When the Li-Zr-Ir-Pb compound LiZrIrPb (space group F-43m) is calculated with DFT (LDA) (remark: doubtful), the conduction-band effective mass is 2.20 m₀.
We ran DFT (r2SCAN) on Sr2AlGeP (space group P21/m) (remark: doubtful: the gap is so narrow that the bands may be inverted) and found that its conduction-band effective mass is 0.45 m₀.
When CaTlO6Br (space group P312) is calculated with DFT-PBEsol, the conduction-band effective mass is 0.44 m₀.
When LaTlSSe (space group P-6m2) is calculated with optB88-vdW (remark: doubtful), the conduction-band effective mass is 1.12 m₀.
When AgAlSnTe3S (space group P1) is calculated with DFT (LDA) (remark: doubtful), the conduction-band effective mass is 0.15 m₀.
We ran hybrid DFT (HSE06) on Al4N3P (space group Cm) and found that its conduction-band effective mass is 0.28 m₀.
When InGa2Al2As5 (space group R3m) is calculated with optB88-vdW, the conduction-band effective mass is 0.04 m₀.
We ran DFT-PBEsol on Mg2ScAl3O8 (magnesium scandium aluminum oxide) (space group R-3m) and found that its conduction-band effective mass is 0.44 m₀.
When Ag2InAlO4 (silver indium aluminum oxide) (space group P-3m1) is calculated with DFT (r2SCAN), the conduction-band effective mass is 0.38 m₀.
We ran r2SCAN+D4 on CaCdAl8O14 (calcium cadmium aluminum oxide) (space group C2) and found that its conduction-band effective mass is 0.45 m₀.
When SrCdSn2O6 (strontium cadmium tin oxide) (space group R3) is calculated with DFT (r2SCAN), the conduction-band effective mass is 0.26 m₀.
We ran r2SCAN+rVV10 on Sc2STeSe (space group P2/m) and found that its conduction-band effective mass is 0.41 m₀.
We ran DFT-PBEsol on NbGaF6 (space group R-3) (remark: doubtful) and found that its conduction-band effective mass is 5.34 m₀.
We ran DFT-PBEsol on CdAlInSeTe3 (space group P1) and found that its conduction-band effective mass is 0.13 m₀.
When Pb2HfSnO6 (space group R3) is calculated with DFT (r2SCAN) (remark: doubtful: two programs disagree under PBEsol), the conduction-band effective mass is 0.85 m₀.
When CdMg3O4 (space group R3m) is calculated with DFT-PBEsol, the conduction-band effective mass is 0.31 m₀.
When MgPb4SSe4 (space group R3m) is calculated with DFT (LDA), the conduction-band effective mass is 0.70 m₀.
We ran SCAN+rVV10 on Rb2SnZn2Te4 (rubidium tin zinc telluride) (space group C2/m) (remark: doubtful) and found that its conduction-band effective mass is 0.39 m₀.
When CaZn2WO6 (calcium zinc tungsten oxide) (space group R3) is calculated with DFT-PBEsol (remark: doubtful), the conduction-band effective mass is 1.48 m₀.
When Sr2SH2 (space group I4/mmm) is calculated with DFT (LDA), the conduction-band effective mass is 0.46 m₀.
When NaRa2O6Br (space group Fm-3m) is calculated with hybrid DFT (HSE06), the conduction-band effective mass is 0.47 m₀.
When BaCdSnO4 (barium cadmium tin oxide) (space group Pmc21) is calculated with r2SCAN+D3(BJ), the conduction-band effective mass is 0.32 m₀.
When CsMgSbCl6 (space group P312) is calculated with DFT-PBEsol, the conduction-band effective mass is 1.30 m₀.
We ran r2SCAN+D3(BJ)-ATM on ZnGa2O4 (zinc gallium oxide) (space group Cmcm) and found that its conduction-band effective mass is 0.23 m₀.
We ran DFT-PBEsol on SnSi3O8 (space group Pmmm) and found that its conduction-band effective mass is 0.35 m₀.
We ran AM05 on Mg4SSe2Te (space group R3m) and found that its conduction-band effective mass is 0.21 m₀.
When BaPb2SrO4 (barium lead strontium oxide) (space group Cmmm) is calculated with LDA (VWN) (remark: doubtful), the conduction-band effective mass is 0.14 m₀.
When InAsO4 (space group Cmcm) is calculated with TASK, the conduction-band effective mass is 0.34 m₀.
We ran r2SCAN+D3(BJ) on Li2TeI6 (space group P-31m) (remark: doubtful) and found that its conduction-band effective mass is 0.63 m₀.
When Ca2Ag2SeTeF2 (space group P4mm) is calculated with TASK, the conduction-band effective mass is 0.40 m₀.
We ran DFT (LDA) on Ag2HgCl2Br2 (space group C2) and found that its conduction-band effective mass is 0.27 m₀.
We ran DFT (r2SCAN) on Ba2CN2F2 (space group P-3m1) and found that its conduction-band effective mass is 0.61 m₀.